Calculated properties

| crystal | system | functional | remark | lowest segregation energy, referenced to a substitutional site in bulk Ir (negative values favour segregation) [eV] |
|---|---|---|---|---|
| Ti segregated at the Σ9 (221)[11̄0] symmetric tilt grain boundary in fcc Ir | solute concentration at the boundary of 1 atom/0.89 nm² | PBEsol | the same calculation in r2SCAN missed its lab check | -0.21 |